Simulation summary

## SrTeS2 [#15]
r²SCAN + SOC results
remark: The undoped crystal's own electrons and holes change the coefficient by 10 μV/K or more up to 10¹⁹ per cm³ at 900 K, and the second set's often at heavier doping and lower temperature too. Those values, of which some even have their sign reversed, hang on the gap, and on giving electrons and holes the same relaxation time. r2SCAN usually makes a gap too narrow. HSE06 gives these bands a gap of 1.45 eV
intrinsic Seebeck coefficient along the direction of highest electrical conductivity at 600 K: -479 uV/K
intrinsic Seebeck coefficient along the direction of highest electrical conductivity at 900 K: -388 uV/K
intrinsic thermopower along the second most conductive direction at 600 K: -510 uV/K
intrinsic thermopower along the second most conductive direction at 900 K: -416 uV/K
intrinsic Seebeck coefficient along the least conductive principal axis at 600 K: -490 uV/K
intrinsic Seebeck coefficient along the least conductive principal axis at 900 K: -286 uV/K

## In2GeSe [#122]
HSE06 + SOC results
intrinsic Seebeck coefficient at 300 K: -615 uV/K
intrinsic Seebeck coefficient at 600 K: -281 uV/K
intrinsic Seebeck coefficient at 900 K: -179 uV/K

## CuAuTeSe3 [#11]
r²SCAN + SOC results
remark: The undoped crystal's own electrons and holes change the coefficient by 10 μV/K or more up to 10¹⁹ per cm³ at 300 K, up to 10²⁰ at 600 K and up to 10²⁰ at 900 K, and the second set's often at heavier doping and lower temperature too. Those values, of which some even have their sign reversed, hang on the gap, and on giving electrons and holes the same relaxation time. r2SCAN usually makes a gap too narrow. HSE06 gives these bands a gap of 0.37 eV
intrinsic Seebeck coefficient along the least conductive principal axis at 300 K: 203 uV/K
intrinsic Seebeck coefficient along the least conductive principal axis at 600 K: 156 uV/K
intrinsic Seebeck coefficient along the least conductive principal axis at 900 K: 119 uV/K

## ordered InAs0.5P0.5 [#122]
HSE06 + SOC results
intrinsic a-axis thermopower at 600 K: -553 uV/K
intrinsic a-axis thermopower at 900 K: -350 uV/K
undoped c-axis Seebeck coefficient at 600 K: -551 uV/K
undoped c-axis Seebeck coefficient at 900 K: -349 uV/K